Simulation summary

HfCp2Cl2 adsorbed on bare Cu2O(111), coverage 0.81 per nm², intact by ωB97M-V//r2SCAN+rVV10 (remark: not checked against measurements; partly dissociated, with a bond stretched by over 18%) => E_slab+ads − E_slab − E_ads,free -3.25 eV
NH₃/Si(100)-(2×1)-H (one H bonded to each dimer atom), coverage 0.85 per nm², intact by rev-vdW-DF2//r2SCAN+rVV10 (remark: not checked against measurements) => E_slab+ads − E_slab − E_ads,free -0.24 eV
atomic F adsorbed on α-quartz SiO2(0001) with 9.7 geminal silanols per nm², coverage 0.70 per nm² by RPBE-D3//r2SCAN+rVV10 (remark: the same calculation in r2SCAN+rVV10 missed its lab check; a bond of the surface opens) => E_slab+ads − E_slab − E_ads,free -0.90 eV, adsorption energy referenced to half a gas-phase F₂ molecule 0.08 eV
Ru(EtCp)2 adsorbed on Ge(100)-(2×1), with one Cl on each dimer atom, coverage 0.78 per nm², intact by rev-vdW-DF2//r2SCAN+rVV10 (remark: not checked against measurements; the gap nearly closes, so it's sensitive to the cell and method) => E_slab+ads − E_slab − E_ads,free -0.66 eV
(benzene)(1,3-cyclohexadiene)ruthenium adsorbed on TiN(111), with a full layer of O in the places of the next N, and H on one O in three, coverage 1.08 per nm², intact by vdW-DF2 (remark: not checked against measurements; an idealized termination) => E_slab+ads − E_slab − E_ads,free -0.80 eV
CH₂CCH₂ adsorbed on the Al/Ir-terminated IrAl(110) surface by r2SCAN+rVV10//rev-vdW-DF2 (remark: the same calculation in rev-vdW-DF2 missed its lab check) => chemisorption or physisorption energy (negative if bound) -2.01 eV, energy of formation from CH₄(g) and H₂(g) 3.19 eV
HCOOH adsorbed on Mo(110) already carrying 2.7 CH₂CHCH₂ adsorbates per square nanometre, 1.12 nm² cell by optB88-vdW//rev-vdW-DF2 (remark: the same calculation in rev-vdW-DF2 missed its lab check on clean surfaces) => chemisorption or physisorption energy (negative if bound) -1.42 eV, coverage-induced change in adsorption energy from the clean surface (positive if weaker) 0.31 eV
fluorinated α-Al₂O₃(11̄02) (8.2 nm⁻² terminal F, 8.2 nm⁻² bridging F) with adsorbed TiCl₄, coverage 0.82 per nm², intact by ωB97M-V//r2SCAN+rVV10 (remark: not checked against measurements; the surface is metastable, as it has a lower form; at best metastable, as a reacted form is lower in r2SCAN+rVV10; a bond of the surface opens) => E_slab+ads − E_slab − E_ads,free -1.65 eV
N2H4 adsorbed on Ru(0001) precovered with 1.9 (Cp) per nm², 1.59 nm² cell by r2SCAN+rVV10//rev-vdW-DF2 (remark: the same calculation in rev-vdW-DF2 missed its lab check on clean surfaces) => chemisorption or physisorption energy (negative if bound) -1.46 eV
TiF₄/hydroxylated m-HfO₂(1̄11), OH density 2.3 nm⁻² terminal and 2.3 nm⁻² bridging, coverage 0.76 per nm², intact by HSE06-D3//r2SCAN+rVV10 (remark: not checked against measurements; distant slab atoms move, so it may depend on the cell's size) => E_slab+ads − E_slab − E_ads,free -2.92 eV
Ru(dmbd)(CO)3 adsorbed on Al-terminated RuAl(100), dmbd: 2,3-dimethylbutadiene by RPBE//rev-vdW-DF2 (remark: the same calculation in rev-vdW-DF2 missed its lab check) => chemisorption or physisorption energy (negative if bound) 0.25 eV, formation energy relative to Ru(s), CH₄(g), H₂O(g) and H₂(g) 12.44 eV
tBuNHNH2 adsorbed on bare Cu(111), coverage 1.14 per nm², intact by vdW-DF2 (remark: the same calculation in r2SCAN+rVV10 missed its lab check) => E_slab+ads − E_slab − E_ads,free -0.74 eV
C₂H₆ on N-terminated ε-TaN(101̄1) by optB88-vdW//rev-vdW-DF2 (remark: the same calculation in rev-vdW-DF2 missed its lab check) => chemisorption or physisorption energy (negative if bound) -0.62 eV, energy of formation from CH₄(g) and H₂(g) 0.09 eV
GaCl₃ adsorbate on a clean CoSi₂(111) substrate ending in a Si/Co/Si trilayer, coverage 0.91 per nm², intact by r2SCAN+rVV10 (remark: not checked against measurements; partly dissociated, with a bond stretched by over 18%; counts from the monomer, though the vapour can be largely dimers; at best metastable, as a reacted form is lower in r2SCAN+rVV10) => E_slab+ads − E_slab − E_ads,free -2.27 eV
SiCl₂I₂ adsorbate on the silicon-terminated (112) face of tetragonal-phase MoSi₂ by r2SCAN+rVV10//rev-vdW-DF2 (remark: the same calculation in rev-vdW-DF2 missed its lab check; an adsorbate has partly split) => chemisorption or physisorption energy (negative if bound) -0.75 eV, formation energy w.r.t. HCl(g) + SiH₄(g) + HI(g) + H₂(g) -3.74 eV
atomic F adsorbed on hydroxylated β-Ga2O3(010), with 5.8 terminal OH and 5.8 bridging OH per nm², coverage 0.73 per nm² by ωB97M-V//r2SCAN+rVV10 (remark: not checked against measurements; a bond of the surface opens) => E_slab+ads − E_slab − E_ads,free -1.81 eV, adsorption energy referenced to half a gas-phase F₂ molecule -0.99 eV
AlCl3 adsorbed on bare hexagonal La2O3(0001), coverage 0.83 per nm², intact by HSE06-D3//r2SCAN+rVV10 (remark: not checked against measurements; counts from the monomer, though the vapour can be largely dimers) => E_slab+ads − E_slab − E_ads,free -3.94 eV
surface-bound MoCl₄ on silicon-terminated Mo₃Si(110) by RPBE//rev-vdW-DF2 (remark: the same calculation in rev-vdW-DF2 missed its lab check) => chemisorption or physisorption energy (negative if bound) -1.45 eV, energy of formation from Mo(s), HCl(g) and H₂(g) -2.14 eV
HCl adsorbed on β-Si3N4(0001) with 6.0 OH and 6.0 NH per nm², coverage 0.67 per nm², intact by CCSD(T)-corrected RPA+rSE//r2SCAN+rVV10 (remark: not checked against measurements; the surface is metastable, as it has a lower form) => E_slab+ads − E_slab − E_ads,free -0.25 eV
Al(N(CH3)2)F2 adsorbed on Al/Rh-terminated RhAl(110) by r2SCAN+rVV10//rev-vdW-DF2 (remark: the same calculation in rev-vdW-DF2 missed its lab check) => chemisorption or physisorption energy (negative if bound) -2.71 eV, reaction energy of formation from solid aluminum and the gases CH₄, NH₃, HF and H₂ -3.49 eV
AlI adsorbed on Al-terminated Al3Ta(110) by RPBE//rev-vdW-DF2 (remark: the same calculation in rev-vdW-DF2 missed its lab check; the surface itself rearranges; some starts fell apart, so it may be short-lived) => chemisorption or physisorption energy (negative if bound) -1.23 eV, energy of formation from Al(s), HI(g) and H₂(g) -0.83 eV
SiF₂ adsorbed on hydroxylated m-ZrO₂(1̄11), 4.5 bridging OH nm⁻², coverage 0.75 per nm², intact by HSE06-D3//r2SCAN+rVV10 (remark: not checked against measurements; a bond of the surface opens) => E_slab+ads − E_slab − E_ads,free -2.41 eV
adsorbed Al(C₂H₅)₂(acac) on the mixed Al/Sc-terminated Al₃Sc(111) surface, acac: acetylacetonate by RPBE//rev-vdW-DF2 (remark: the same calculation in rev-vdW-DF2 missed its lab check) => chemisorption or physisorption energy (negative if bound) 0.81 eV, formation energy relative to Al(s), CH₄(g), H₂O(g) and H₂(g) 8.53 eV
Al(CH₂CHCH₂)I₂ adsorbed on the Al/Co-terminated CoAl(110) surface by r2SCAN+rVV10//rev-vdW-DF2 (remark: the same calculation in rev-vdW-DF2 missed its lab check; an adsorbate has partly split; close to its periodic image, so may depend on the cell's size; some starts fell apart, so it may be short-lived; the slab's lower magnetic state isn't used) => chemisorption or physisorption energy (negative if bound) -4.12 eV, formation energy relative to Al(s), CH₄(g), HI(g) and H₂(g) -2.37 eV
NH₃ on the rutile SnO₂(110) facet, hydroxylated with 4.7 terminal and 4.7 bridging OH per nm², coverage 0.78 per nm², intact by rev-vdW-DF2//r2SCAN+rVV10 (remark: not checked against measurements; depends on the slab's thickness; at best metastable, as a reacted form is lower in r2SCAN+rVV10) => E_slab+ads − E_slab − E_ads,free -0.58 eV